{"formula": "O2S", "sg": "Aea2, orthorhombic", "case": "under uniaxial strain of +1% in the [010] direction", "xc": "HSE06+D3", "computed band gap [eV]": 4.55}
{"formula": "AlFe14Mn", "sg": "Cmmm, orthorhombic", "case": "uniaxially strained by +1.5% along [001], zero transverse strain", "xc": "PBEsol", "computed band gap [eV]": 0.00}